Q: What does rev-vdW-DF2//r2SCAN+rVV10 give for H2O adsorbed on a full inhibitor layer of methoxytrimethylsilane (bound by SiMe3(OMe) → SiC4H11O* + ½ H2; 2.7 per nm²) on clean W(110) (supercell area of 1.48 nm²) (remark: r2SCAN+rVV10 missed its lab check on layers' densities and losses; some of the layer's molecules broke further as it was packed)?
A: The molecular adsorption energy (negative if bound) is -0.35 eV.

Q: What does rev-vdW-DF2//r2SCAN+rVV10 give for MoCl5 adsorbed on a full inhibitor layer of tris(dimethylamino)(methyl)silane (bound by SiMe(NMe2)3 + H* → SiC5H15N2* + C2H7N; 1.4 per nm²), less one molecule per cell, on a-SiO2 with an OH site density of 4.1 sites/nm² (supercell area of 1.45 nm²) (remark: not checked against measurements; one patch of a glass that a learned potential made; the slab has a lower form)?
A: The molecular adsorption energy (negative if bound) is -1.12 eV.

Task: estimate the r2SCAN+rVV10 result for MoCl5 adsorbed on a full inhibitor layer of acetic acid (bound by AcOH → C2H3O2* + ½ H2; 7.2 per nm²) on clean Pt(111) (supercell area of 1.67 nm²) (remark: not checked against measurements; the adsorbed precursor is ionized, so this holds only at about one per cell).
Answer: molecular adsorption energy (negative if bound) -1.54 eV

Q: What does r2SCAN+rVV10 give for tetrakis(dimethylamido)molybdenum adsorbed on a full inhibitor layer of bis(dimethylamino)dimethylsilane (bound by SiMe2(NMe2)2 → SiC4H12N* + C2H6N*; 1.1 per nm²) on bare TiN(100) (1.78 nm² cell) (remark: not checked against measurements; its electronic state is in doubt)?
A: The molecular adsorption energy (negative if bound) is -0.77 eV.

Q: What does rev-vdW-DF2//r2SCAN+rVV10 give for tetrakis(dimethylamido)zirconium adsorbed on clean Cu(111) (supercell area of 0.88 nm²) (remark: this method missed its lab check on desorption; crowded by its periodic images)?
A: The molecular adsorption energy (negative if bound) is -1.43 eV.

Task: estimate the rev-vdW-DF2//r2SCAN+rVV10 result for MoCl5 adsorbed on a full inhibitor layer of acetylacetone (enol) (bound by Hacac + NH2* → C5H7O2* + NH3; 3.4 per nm²), less one molecule per cell, on amorphous Si3N4, surface groups: 4.3 NH2/nm² + 4.3 NH/nm² (supercell area of 1.16 nm²) (remark: not checked against measurements; one patch of a glass that a learned potential made; the slab has a lower form).
Answer: molecular adsorption energy (negative if bound) -1.37 eV

Task: estimate the HSE06-D3(BJ)//r2SCAN+rVV10 result for H2O adsorbed on a full inhibitor layer of ethanol (bound by EtOH + OH* → C2H5O* + H2O; 4.1 per nm²) on amorphous TiO2 with 4.1 OH per nm² (1.46 nm² cell) (remark: r2SCAN+rVV10 missed its lab check on layers' densities and losses; one patch of a glass that a learned potential made).
Answer: molecular adsorption energy (negative if bound) -0.77 eV

Q: What does r2SCAN+rVV10 give for tricarbonyl(trimethylenemethane)ruthenium adsorbed on a full inhibitor layer of methanethiol (bound by MeSH → CH3S* + ½ H2; 6.3 per nm²), less one molecule per cell, on clean Ru(0001) (supercell area of 1.57 nm²) (remark: not checked against measurements)?
A: The molecular adsorption energy (negative if bound) is -0.62 eV.

Task: estimate the r2SCAN+rVV10 result for thiophene adsorbed on a-Al2O3 with an OH site density of 7.2 sites/nm² (supercell area of 1.11 nm²) (remark: not checked against measurements; includes a surface proton's move; one patch of a glass that a learned potential made; the slab has a lower form).
Answer: molecular adsorption energy (negative if bound) -0.73 eV

Task: estimate the HSE06-D3(BJ)//r2SCAN+rVV10 result for aniline adsorbed on clean a-HfO2 surface (supercell area of 1.19 nm²) (remark: not checked against measurements; one patch of a glass that a learned potential made).
Answer: molecular adsorption energy (negative if bound) -2.30 eV

Task: estimate the rev-vdW-DF2//r2SCAN+rVV10 result for (cyclopentadienyl)tris(dimethylamido)hafnium adsorbed on native copper oxide modeled as Cu2O(100) with 5.6 bridging OH nm⁻² (supercell area of 1.43 nm²) (remark: not checked against measurements).
Answer: molecular adsorption energy (negative if bound) -0.96 eV

Task: estimate the r2SCAN+rVV10 result for (diisopropylamino)silane adsorbed on a full inhibitor layer of aniline (bound by aniline → C6H6N* + ½ H2; 2.6 per nm²) on clean Mo(110) (supercell area of 1.54 nm²) (remark: not checked against measurements).
Answer: molecular adsorption energy (negative if bound) -0.60 eV